Relaxed structures from a DFT study of the aqueous oxidation of the Ge-H bond of GeF3-H by HO2⁻; 3 further explicit waters, multistep oxidation

They can include metastable forms and fragments. Learned potentials proposed many of the starting structures.

An intermediate (3 F, 1 Ge, 8 H and 5 O atoms, charge -1, singlet), relaxed in B3LYP-D4 in a continuum of water:
17
pbc="F F F"
F 2.48 0.995 0.538
Ge 1.553 -0.278 -0.473
F 2.842 -1.575 -0.103
F 0.483 -1.651 -1.345
H 2.208 0.143 -1.81
O -1.107 1.294 -0.522
O 0.225 1.145 -1.092
O 0.614 -0.684 1.084
O -0.751 1.343 1.937
O -2.026 -0.938 -1.189
H -0.998 1.403 0.531
H -0.002 -1.411 0.909
H -1.131 -1.362 -1.284
H -1.589 0.382 -0.736
H -2.473 -1.418 -0.475
H -0.174 2.067 2.227
H -0.153 0.542 1.802
